The etch step (*O)3Si(OH) + HF(g) → (*O)2SiF(OH) + *OH (HF breaking the Si-O back bond) on amorphous SiO2 surface with OSiMe3 and OH coverages of 2.1 and 2.1 nm⁻², respectively (Si center with Si-O distances of 1.60, 1.61, 1.62 and 1.65 Å before reaction, 1.60 Å bond cleaved, 1.45 nm² simulation cell) was studied in RPBE//r2SCAN+rVV10 (remark: not checked against measurements; one patch of a glass that a learned potential made; one site of one small amorphous model), where its E_ads of the reactant (negative if bound) equals -0.18 eV, its energy of reaction (infinitely separated reactants to product) equals 1.01 eV and its product energy relative to the separated reactants at the best site found equals -0.50 eV.
The ligand transfer F* + Zn(C2H5)2 → C2H5* + ZnF(C2H5), which hands C2H5 to a top Hf atom (originally bonded to 5 F and 3 O) on F-terminated m-HfO2(-111) (18.3 F nm⁻²) (surface unit cell of 1.31 nm²) was studied in ωB97M-V//r2SCAN+rVV10 (remark: not checked against measurements; the starting site has a lower form; the surface is metastable, as it has a lower form), where its reactant adsorption energy before reaction (negative means binding) equals -0.59 eV, its reaction energy from the separated reactants to the separated products equals 1.05 eV, its reaction energy from the separated reactants to the adsorbed products, before desorption equals -0.53 eV and its desorption energy of the gaseous reaction product equals 1.58 eV.
The reaction O-H* + SiH(NMe2)3 → O-SiH(NMe2)2* + HNMe2 (first ligand exchange) on hydroxylated α-Al2O3(0001), with 15.3 bridging OH per nm² (1.37 nm² cell) was studied in rev-vdW-DF2//r2SCAN+rVV10 (remark: not checked against measurements; a more strongly bound state lies off this path), where its reactant adsorption energy (negative if bound) equals -0.62 eV.
The reaction H2(g) + Br* → H* + HBr(g) (exchange with a surface group; the two bonds swap partners) at a surface Si atom on bromine-terminated Si(001)-2×1 surface (surface cell area 2.36 nm²) was studied in r2SCAN+rVV10 (remark: not checked against measurements), where its reactant adsorption energy (negative if bound) equals -0.03 eV, its reaction energy from separated reactants to separated products equals 0.78 eV, its reaction energy from separated reactants to adsorbed products, before desorption equals 0.63 eV and its energy cost of desorbing the gaseous product from the surface equals 0.16 eV.
The reaction AlCl3(g) + H* → AlCl2* + HCl(g) (exchange with a surface group; the molecule's Cl atom bonds to the surface group's H atom, and the rest of the molecule stays on the surface) at a surface N adatom on AlN(0001) 2×2 (N adatoms, H-covered) (surface cell area 1.00 nm²) was studied in ωB97M-V//r2SCAN+rVV10 (remark: not checked against measurements), where its reactant adsorption energy (negative if bound) equals -2.06 eV and its reaction energy from separated reactants to separated products equals 0.04 eV.
Within ωB97M-V//r2SCAN+rVV10, the ligand transfer O* + SF4 → O-SF3* + F*, which hands F to a top In atom (originally bonded to 5 O) on bare bixbyite-type In2O3(111) (surface unit cell of 1.78 nm²) (remark: not checked against measurements) is found to have a reactant adsorption energy before reaction (negative means binding) of -0.86 eV.
Within r2SCAN+rVV10, the etch step SF6(g) → 5 F (each on 3 Nb) + SF (on 3 Nb) (SF6 breaking its S-F bond) on bare niobium (110) facet (surface unit cell of 1.23 nm²) (remark: not checked against measurements) is found to have a reactant adsorption energy before reaction (negative means binding) of -0.23 eV and a product energy with respect to the separated reactants of -16.06 eV.
The reaction Ge2H6(g) → GeH3* + GeH3* (dissociative adsorption) at two bonded surface atoms (bare Ge and bare Ge) on otherwise hydrogen-terminated Si(110) surface (surface cell area 1.25 nm²) was studied in HSE06-D3(BJ)//r2SCAN+rVV10 with a ωB97M-V cluster correction (remark: not checked against measurements), where its reactant adsorption energy (negative if bound) equals -0.54 eV.
The reaction AsH2C(CH3)3(g) → AsHC(CH3)3* + H* (dissociative adsorption; AsHC(CH3)3 goes to the In atom and H to the P atom) at two bonded surface atoms (bare In and bare P) on clean InP(110) (1.47 nm² cell) was studied in HSE06-D3(BJ)//r2SCAN+rVV10 (remark: not checked against measurements), where its E_ads before reaction (negative = bound) equals -1.23 eV and its energy change on forming the product from the separated reactants equals -1.35 eV.
Within rev-vdW-DF2//r2SCAN+rVV10, the reaction SiH4(g) + NH2* → NH(SiH3)* + H2(g) (exchange with a surface group; the two bonds swap partners) at a surface Ga atom on H-precovered GaN(0001), reaction site excepted (θ(H) = 3/4, H adsorbed on a neighbouring Ga atom, in-plane cell area 1.05 nm²) (remark: not checked against measurements; the surface rearranged as it relaxed) is found to have a reactant adsorption energy (negative if bound) of -0.50 eV, a reaction energy from separated reactants to separated products of -0.49 eV, a reaction energy from separated reactants to adsorbed products, before desorption of -0.67 eV and an energy cost of desorbing the gaseous product from the surface of 0.18 eV.
Within HSE06-D3(BJ)//r2SCAN+rVV10, the reaction N-H* + Hf(NMe2)4 → N-Hf(NMe2)3* + HNMe2 (first ligand exchange) on β-Si3N4(10-10) with 4.5 NH2 and 4.5 NH per nm² (1.32 nm² cell) (remark: not checked against measurements) is found to have a reactant adsorption energy (negative if bound) of -1.17 eV, a reaction energy from separated reactants to separated products of -0.92 eV, a best-site reaction energy including product desorption, from separated reactants to separated products (best of the sites found) of -1.22 eV, a reaction energy from separated reactants to adsorbed products, before desorption of -1.72 eV and an energy cost of desorbing the gaseous product from the surface of 0.80 eV.
The reaction O-H* + HfCl4 → O-HfCl3* + HCl (first ligand exchange) on Ge(100)-(2×1):OH,H with one OH and one H per dimer and the OH groups aligned along one side of the row (surface cell area 1.28 nm²) was studied in ωB97M-V//r2SCAN+rVV10 (remark: not checked against measurements), where its reactant adsorption energy (negative if bound) equals -1.87 eV, its reaction energy from separated reactants to separated products equals -0.87 eV, its reaction energy from separated reactants to adsorbed products, before desorption equals -0.96 eV and its energy cost of desorbing the gaseous product from the surface equals 0.09 eV.
Within rev-vdW-DF2//r2SCAN+rVV10, the ligand transfer Cl* + Al(CH3)3 → CH3* + AlCl(CH3)2, which hands CH3 to a top Cu atom (originally bonded to 4 Cl) on CuCl2 (001) (surface unit cell of 1.67 nm²) (remark: not checked against measurements; a lower magnetic state may exist; its electronic state is in doubt) is found to have a reactant adsorption energy before reaction (negative means binding) of -0.55 eV, a reaction energy from the separated reactants to the separated products of -0.67 eV, a reaction energy from the separated reactants to the adsorbed products, before desorption of -0.95 eV and a desorption energy of the gaseous reaction product of 0.27 eV.
The etch step COF2(g) → COF (on 1 O and 1 Zn) + F (on 2 Zn) (COF2 breaking its C-F bond) on pristine (10-10) facet of hexagonal wurtzite ZnO (1.34 nm² supercell) was studied in HSE06-D3(BJ)//r2SCAN+rVV10 (remark: not checked against measurements; the path starts from an adduct), where its E_ads of the reactant (negative if bound) equals -1.41 eV.
Within r2SCAN+rVV10, the reaction SiH3Cl(g) → SiH3* + Cl* (dissociative adsorption; SiH3 goes to the C atom and Cl to the Si atom) at an atom of a step's edge and the lower terrace's nearest (bare C and bare Si) on 4H-SiC(0001) with bilayer-height steps and H termination away from the reaction site (surface cell area 2.62 nm²) (remark: not checked against measurements) is found to have a reactant adsorption energy (negative if bound) of -0.29 eV and an E_rxn (product vs. separated reactants) of -2.98 eV.
Within rev-vdW-DF2//r2SCAN+rVV10, the ligand transfer F* + BCl3 → Cl* + BFCl2, which hands Cl to a top Al atom (originally bonded to 6 F; already with 2 Cl in place of as many F) on six-coordinate site of α-AlF3(01-12) (surface unit cell of 1.92 nm²) (remark: not checked against measurements) is found to have a reactant adsorption energy before reaction (negative means binding) of -0.84 eV and a reaction energy from the separated reactants to the adsorbed products, before desorption of 1.58 eV.
Within rev-vdW-DF2//r2SCAN+rVV10, the reaction O-H* + HfCl4 → O-HfCl3* + HCl (first ligand exchange) on hydroxylated monoclinic ZrO2(001), with 7.5 bridging OH per nm² (1.07 nm² cell) (remark: not checked against measurements) is found to have a reactant adsorption energy (negative if bound) of -2.29 eV, a reaction energy from separated reactants to separated products of -1.27 eV, a best-site reaction energy including product desorption, from separated reactants to separated products (best of the sites found) of -1.76 eV, a reaction energy from separated reactants to adsorbed products, before desorption of -1.71 eV and an energy cost of desorbing the gaseous product from the surface of 0.44 eV.
Within RPBE//r2SCAN+rVV10, the reaction O-In(acac)2* + H2O → O-In(OH)(acac)* + Hacac (co-reactant's ligand exchange; following O-H* + In(acac)3 → O-In(acac)2* + Hacac; the grafted In is bonded to two O of the surface) on a-InGaZnO4 surface, OH coverage 6.9 nm⁻² (surface cell area 1.16 nm²) (remark: not checked against measurements; one patch of a glass that a learned potential made) is found to have a reactant adsorption energy (negative if bound) of -0.65 eV, a reaction energy from separated reactants to separated products of 0.14 eV, a best-site reaction energy including product desorption, from separated reactants to separated products (best of the sites found) of 0.09 eV, a reaction energy from separated reactants to adsorbed products, before desorption of 0.38 eV and an energy cost of desorbing the gaseous product from the surface of -0.24 eV.